compound  system  method  Wiberg bond order from Pb to the ligand's O  lowest Wiberg bond order from Pb to water  highest Wiberg bond order from Pb to water
aqueous [Pb(NO3)(H2O)4]⁺  roughly square pyramidal, singlet, ligand bound by 1 O; ligand, in any protonation state: nitrate  ωB97M-V/SMD//B3LYP-D4 with no outer waters  0.22  0.21  0.22